HSE06 run on 4H-SiC [P63mc], Ga on Si's site next to S on C's site, 4H polytype, charge 0, spin 1/2, on the hexagonal site of C and the hexagonal site of Si, about C1 symmetry, nucleus: C with 4 Si at 1.87 to 1.90 Å, 4.52 Å from the atom with the most spin (remark: may not be the lowest state of this charge; the cell is far too small for this state; sensitive to the k-mesh; rough, as it's sensitive to the k-mesh) finished: isotropic HFCC for ¹³C = 35.7 MHz, b(¹³C) (where A∥ = a + 2b) = 0.61 MHz
DD-PBE0 on HSE06 geometries run on cubic diamond (C), Ag substitutional (Ag_C), charge 0, spin 3/2, about Td symmetry, nucleus: C with 4 C at 1.52 to 1.55 Å, 3.93 Å from the atom with the most spin, mean of 12 alike finished: isotropic HFCC for ¹³C = 11.4 MHz, b(¹³C) (where A∥ = a + 2b) = 1.47 MHz, spin density integrated over the atom's Voronoi cell = 0.033 electrons